{"formula": "O2 on the bare titanium (0001) surface", "case": "coverage 0.84 per nm², reacted: split into 2 × O (on Ti), 1 O-O bond opened", "xc": "RPBE", "remark": "the same calculation in r2SCAN+rVV10 missed its lab check; the slab's magnetism is unchecked", "reactive adsorption energy relative to the gas-phase molecule (negative = exothermic) [eV]": -11.01}
{"formula": "cobalt–antimony neutral-atom pair in isolation", "case": "lowest electronic state found, relative to the separated-atom limit", "xc": "scalar-relativistic Hartree-Fock", "remark": "not checked against measurements", "interaction energy at a separation of 0.3 Å [eV]": 8613.9, "interaction energy at a separation of 0.35 Å [eV]": 5812.7, "interaction energy at a separation of 0.4 Å [eV]": 4061.7, "interaction energy at a separation of 0.45 Å [eV]": 2933.2, "interaction energy at a separation of 0.5 Å [eV]": 2108.2, "interaction energy at a separation of 0.6 Å [eV]": 1123.4}
{"formula": "reaction of H3O⁺(aq) with the HfO2 model cluster Hf(OH)3-OHf(OH)3 that hydrolyzes the Hf–O bond", "case": "1 further explicit water, etchant at 1 mol/L, hydrolysis", "xc": "PBE0-D3(BJ)/SMD//B3LYP-D4", "remark": "this method missed its lab check; the metal has fewer neighbors than in many solids, so may react far more easily than its film; the metal may hold too few waters; with so few waters the separated reactants lie too high, so the etchant seems too reactive; ωB97M-V's barriers on metals are below measured ones; forms with a further bridge, which can be much lower, were left out", "largest free energy barrier at 25 °C measured from the reactants or any preceding minimum [kJ mol⁻¹]": 53.7, "base-10 logarithm of the per-bond Eyring rate in s⁻¹ at 25 °C and an etchant concentration of 1 mol L⁻¹": 3.4}
{"formula": "monoclinic O2Zr", "sg": "#14", "case": "Zr-site Co (CoZr), spin-polarized, total moment 5 μB at charge state 0 and 4 μB at charge state -1", "xc": "r²SCAN", "remark": "the spin is unsure", "configuration-coordinate difference ΔQ between the q = 0 and q = -1 equilibrium geometries [amu^½ Å]": 1.55, "max. atomic displacement, 0/-1 [Å]": 0.12}
{"formula": "3R-MoS2", "sg": "#160", "case": "Mo-site Si (SiMo)", "xc": "DD-RSH-CAM", "nearest-neighbour Si–S distance, charge state 0 [Å]": 2.20, "off-centre displacement of the Si atom at charge 0 [Å]": 0.47, "nearest-neighbour Si–S distance, charge state -1 [Å]": 2.27, "off-centre displacement of the Si atom at charge -1 [Å]": 0.03, "nearest-neighbour Si–S distance, charge state -2 [Å]": 2.31, "off-centre displacement of the Si atom at charge -2 [Å]": 0.00}
{"formula": "Mo3Si4Y2", "sg": "#14", "case": "geometry optimized at the r²SCAN level, axis convention c < a < b", "xc": "PBEsol + Boltzmann transport with a constant mean free path", "remark": "the same calculation in r2SCAN missed its lab check", "direction-averaged ordinary low-field Hall coefficient RH at 295 K (negative for electrons) [×10⁻¹⁰ m³/C]": -12.2}
{"formula": "gas-phase reaction MoF4Cl → MoF4 + Cl", "xc": "a collision-limit estimate on PBE0-D3(BJ)", "remark": "not checked against measurements", "log10 of an upper bound on the high-pressure rate constant in s⁻¹ at 200 °C": -11.9, "log10 of an upper bound on the high-pressure rate constant in s⁻¹ at 300 °C": -6.9, "log10 of an upper bound on the high-pressure rate constant in s⁻¹ at 400 °C": -3.4}
{"formula": "wurtzite AlN", "sg": "P63mc", "case": "O on N's site next to a vacancy of N, in its lowest form at each charge", "xc": "HSE06", "remark": "not checked against measurements", "trap level Et − Ev (0/+) [eV]": 3.90, "pressure derivative of the (+1/0) level position above the valence-band maximum [meV/GPa]": 5, "rate of change with pressure of EC − ET for the (+1/0) level [meV/GPa]": 38}
{"formula": "gaseous SnHI", "case": "name: hydridoiodotin", "xc": "ωB97X-D3(BJ)", "harmonic frequency ω_1 (of 3 modes, lowest first) [cm^-1]": 217, "harmonic frequency ω_2 (of 3 modes, lowest first) [cm^-1]": 586, "harmonic frequency ω_3 (of 3 modes, lowest first) [cm^-1]": 1776}
{"formula": "vacancy of Pd in free-standing monolayer PdSe2 (pentagonal)", "xc": "rev-vdW-DF2", "remark": "not checked against measurements", "formation energy of the neutral defect relative to bulk fcc Pd [eV]": 1.88, "formation energy of the neutral defect under Se-rich conditions [eV]": 1.50, "formation energy of the neutral defect under Pd-rich conditions [eV]": 1.88}
{"formula": "a free-standing (101) film of 4 cation layers cut from rutile (P42/mnm) TiO2", "case": "bare", "xc": "r2SCAN on r2SCAN+rVV10 geometries", "remark": "not checked against measurements", "specific surface energy (mean of both faces) [J/m2]": 1.21, "abs. face-to-face vacuum-level offset [eV]": 0.00}
{"formula": "a shorted capacitor of tetragonal (P4mm) PbTiO3 (001) between V(001) electrodes", "case": "16 cation planes thick, ending in TiO2 below and PbO above, bcc V strained to fit the film, abrupt single-domain model, polarized away from the top interface, planes counted from the interface that the polarization points away from", "xc": "r2SCAN+rVV10", "remark": "not checked against measurements; the electrode is strained by up to 7.9%", "average Bader charge of the cations in cation plane 1 [e]": 1.24, "average Bader charge of the cations in cation plane 2 [e]": 2.28, "average Bader charge of the cations in cation plane 3 [e]": 1.42, "average Bader charge of the cations in cation plane 4 [e]": 2.28, "average Bader charge of the cations in cation plane 5 [e]": 1.43, "average Bader charge of the cations in cation plane 6 [e]": 2.28}
{"formula": "amorphous HfO2 with 6.7 OH per nm²", "case": "reaction [C2H5S]* + Hf(NMe2)4 → NMe2* + [C2H5S]Hf(NMe2)3 (Hf(NMe2)4 = tetrakis(dimethylamido)hafnium) at a full inhibitor layer of ethanethiol (bound by EtSH + OH* → C2H5S* + H2O; 3.3 per nm²), less one molecule per cell,, 1.19 nm² cell", "xc": "r2SCAN+rVV10", "remark": "an unconfirmed saddle; one patch of a glass that a learned potential made", "Bader atomic charge of the S atom taking part in the reaction, at the transition state [e]": -0.68, "Bader atomic charge of the N atom taking part in the reaction, at the transition state [e]": -1.24}
{"formula": "a-In-Zn-O (cation ratio In:Zn = 5:1)", "case": "O atom (bonded to 3 In; to 4 In without the defect; 3.75 Å from the defect) at interstitial H (charge +1; as a hydroxyl; nearest metals Zn at 2.6 Å, In at 2.7 Å, Zn at 2.8 Å, In at 2.9 Å and In at 3.2 Å)", "xc": "LAK on r2SCAN geometries", "remark": "such values missed their lab check; a learned potential made the glass", "C_Q(¹⁷O) [MHz]": 3.84}
{"formula": "low-density amorphous InGaZnO4 (5.24 g/cm³)", "case": "Ga atom (bonded to 4 O; 3.96 Å from the defect) at interstitial H (charge -1; as H on metal; nearest metals In at 1.8 Å, In at 2.8 Å, Ga at 3.0 Å, Zn at 3.2 Å and In at 3.3 Å)", "xc": "HSE06 on r2SCAN geometries", "remark": "such values missed their lab check; a learned potential made the glass; usually not the lowest form at this charge; includes a lasting rearrangement of the glass; the sign means little, as η is near 1", "nuclear quadrupole coupling constant C_Q of ⁷¹Ga [MHz]": -19.8}
{"formula": "β-Si3N4(0001) slab carrying 6.0 OH and 6.0 NH surface groups per nm²", "case": "reaction O-H* + MoO2Cl2 → O-MoO2Cl* + HCl at a full inhibitor layer of bis(dimethylamino)dimethylsilane (bound by SiMe2(NMe2)2 + H* → SiC4H12N* + C2H7N; 2.0 per nm²), less one molecule per cell,, 10 Pa gas pressure, 1.50 nm² cell", "xc": "transition-state theory on HSE06-D3(BJ)//r2SCAN+rVV10", "remark": "not checked against measurements; the slab has a lower form; with estimated vibrations", "lg(r_net / s⁻¹) per site, competing pathways excluded, T = 250 °C": 0.4, "lg(r_net / s⁻¹) per site, competing pathways excluded, T = 400 °C": 0.3, "lg(r_net / s⁻¹) per site, competing pathways excluded, T = 550 °C": 0.3}
{"formula": "gas-phase reaction ZnMe(NMe2) → ZnHMe + MeN=CH2", "xc": "ωB97M(2)//PBE0-D3(BJ)", "remark": "not checked against measurements", "enthalpy of activation, ΔH‡, at T = 298 K for one step [kJ mol⁻¹]": 179.5}
{"formula": "an O vacancy near the interface of Hf0.5Zr0.5O2/SiO2 on Si(001)", "case": "3.7 Å into the amorphous Hf0.5Zr0.5O2 from interface 3, the second interface of SiO2 with Hf0.5Zr0.5O2, at a site bonded to 2 Hf + 1 Zr", "xc": "r²SCAN", "remark": "one site in one model; a metastable level in HSE06; not converged with the cell's size; a lower structure may be missing; the same calculation in HSE06 missed its lab check", "energy of the +2/+1 charge transition level above the valence-band maximum of silicon [eV]": 0.34}
{"formula": "surface reaction SiH2(CH3)2_ads → SiH2CH3_ads + CH3_ads over Cu(111)", "xc": "optB88-vdW//rev-vdW-DF2", "remark": "the same calculation in rev-vdW-DF2 missed its lab check; only an estimate, as no saddle converged", "reaction barrier measured from the adsorbed reactant [eV]": 1.03, "apparent activation energy relative to the gas-phase reactant [eV]": 0.61}
{"formula": "gas-phase reaction Bi(OtBu)3 + NH3 → Bi(NH2)(OtBu)2 + tBuOH", "xc": "PBE0-D3(BJ)", "magnitude of the imaginary frequency at the transition state [cm^-1]": 336, "dTS(N-H), breaking bond [Å]": 1.419, "dTS(Bi-O), breaking bond [Å]": 2.351, "RTS(O-H) for bond formation [Å]": 1.091, "RTS(Bi-N) for bond formation [Å]": 2.330}
{"formula": "polar orthorhombic (Pca21) ZrO2 with La on 12.5% of the cation sites, Ti on 6.25% of the cation sites and compensating vacancies on 3.12% of the O sites", "case": "stress-free, one quasi-random Zr26La4Ti2O62 cell, single domain, axis 1 the long one and 3 along the polarization as counted from fluorite", "xc": "r²SCAN", "remark": "not checked against measurements; the polar phase is strongly distorted", "stiffness matrix element C11 [GPa]": 284, "stiffness matrix element C22 [GPa]": 352, "stiffness matrix element C33 [GPa]": 336, "stiffness matrix element C23 [GPa]": 124, "stiffness matrix element C13 [GPa]": 88, "stiffness matrix element C12 [GPa]": 128}
{"formula": "NTa", "sg": "#187", "case": "WC-type, [0001] tension under a constant hydrostatic tensile stress of 2 GPa, other stress components relaxed, stress and strain relative to the hydrostatic state", "xc": "r²SCAN", "remark": "not checked against measurements; in r2SCAN an instability sets in before the peak", "ideal tensile strength (ITS, first local maximum in true stress) [GPa]": 118.2, "ε_eng at peak tensile stress [%]": 32.5}
{"formula": "reaction HCl* + O* → OH* + Cl* on Al/Ni-terminated NiAl(110)", "xc": "harmonic transition-state theory on r2SCAN+rVV10//rev-vdW-DF2", "remark": "the same calculation in rev-vdW-DF2 missed its lab check on barriers; a lower minimum lies just before the saddle", "base-10 logarithm of the per-site forward rate constant in s⁻¹ at 200 °C and unit coverages": 13.0, "base-10 logarithm of the per-site forward rate constant in s⁻¹ at 300 °C and unit coverages": 12.7, "base-10 logarithm of the per-site forward rate constant in s⁻¹ at 400 °C and unit coverages": 12.5}
{"formula": "oxidation of the Si–Ge bond in Si(GeH3)(OH)2-GeH3 (a cluster model of SiGe) by aqueous H2O2 in the presence of F⁻", "case": "stepwise oxidation by 1 molar preassociated etchant with 3 added explicit waters", "xc": "ωB97M-V/SMD//B3LYP-D4", "remark": "this method missed its lab check; the vibrations don't confirm a saddle", "relative electronic energy of TS2 (Si-Ge scission, separated reactants as zero) [kJ mol⁻¹]": -36.8}
{"formula": "NH2 on Rh(111) in the presence of preadsorbed acac (1.9 ligands/nm²)", "case": "1.57 nm² cell, acac: acetylacetonate", "xc": "rev-vdW-DF2", "remark": "this method missed its lab check on clean surfaces", "formation energy with NH3(g) and H2(g) as reference states [eV]": -0.53}
{"formula": "α-cristobalite SiO2(101) surface with a single-silanol density of 4.9 nm⁻²", "case": "reaction Hf-O-H* + TiCl4 → Hf-O-TiCl3* + HCl (next cycle's ligand exchange; following O-H* + HfCl4 → O-HfCl3* + HCl and then O-HfCl3* + H2O → O-HfCl2(OH)* + HCl and then O-HfCl2(OH)* + H2O → O-HfCl(OH)2* + HCl and then O-HfCl(OH)2* + H2O → O-Hf(OH)3* + HCl; the grafted Hf is bonded to one O and one OH of the surface), slab model with a 1.63 nm² lateral cell", "xc": "HSE06-D3(BJ)//r2SCAN+rVV10", "remark": "r2SCAN+rVV10 missed its lab check on barriers; a lower path may exist; other bonds change too", "Ea (relative to the path's starting point) [eV]": 1.16, "energy of the transition state above the separated reactants [eV]": -0.30, "reverse activation energy from the adsorbed products [eV]": 0.23, "overall energy barrier including desorption (largest rise from any state to a later one) [eV]": 1.19}
{"formula": "InP", "case": "P-site Si (SiP), most favourable atomic arrangement for each defect charge", "xc": "HSE06", "diagonal component of the isotropic elastic dipole tensor, P11 = P22 = P33 (charge state -1, EF at VBM, positive for lattice expansion) [eV]": 2.1}
{"formula": "zinc blende Si0.5Ge0.5", "case": "F–vacancy complex (F_i–V_Ge), an ordered alloy, charge -2, spin 1/2, about Cs symmetry, nucleus: Ge with 3 Si at 2.39 to 2.45 Å, with the most spin, mean of 2 alike", "xc": "PBEsol on HSE06 geometries", "remark": "the isotropic part lacks core polarization", "a_iso(⁷³Ge) [MHz]": -152, "⁷³Ge axial hyperfine parameter b (defined by A∥ = a + 2b) [MHz]": -6.15}
{"formula": "CaIn4Ir", "sg": "#51", "case": "r2SCAN-relaxed structure, b < c < a", "xc": "LAK", "areal ballistic conductance for transport normal to the (001) plane [×10¹⁵ S/m²]": 0.206, "areal ballistic conductance for transport normal to the (100) plane [×10¹⁵ S/m²]": 0.205, "areal ballistic conductance for transport normal to the (010) plane [×10¹⁵ S/m²]": 0.308, "areal ballistic conductance for transport normal to the (110) plane [×10¹⁵ S/m²]": 0.294, "areal ballistic conductance for transport normal to the (101) plane [×10¹⁵ S/m²]": 0.215, "areal ballistic conductance for transport normal to the (011) plane [×10¹⁵ S/m²]": 0.294}
{"formula": "α-Al2O3", "case": "O-site C (CO), charge -1, spin 1/2, about C2 symmetry, nucleus: O with 4 Al at 1.86 to 1.94 Å, 2.9 Å from the atom with the most spin, mean of 2 alike", "xc": "HSE06", "integrated p spin density inside the atomic PAW sphere [electrons]": 0.011}
{"formula": "α-GeSe", "sg": "#62", "case": "Se-site P (PSe)", "xc": "r2SCAN+rVV10 with HSE06 band edges", "remark": "this method missed its lab check", "highest stable charge q [e]": 0.00, "lower end of the stable charge-state range [e]": -1}
{"formula": "p(2×2) asymmetric-dimer reconstruction of clean Si(100)", "case": "F atom (bonded to Si of the surface) of reacted SiF4 (split into F3Si (on Si) and F (on Si)), adsorbed at a surface density of 0.85 × 10¹⁴ per cm²", "xc": "r2SCAN on r2SCAN+rVV10 geometries", "remark": "other products may be lower", "Bader charge on F in the ground state [e]": -0.86, "net Bader charge of the core-ionized fluorine atom, core-hole charge included [e]": -0.06, "Bader electrons gained by the adsorbate upon core-hole creation (overestimates the charge transfer)": -0.08}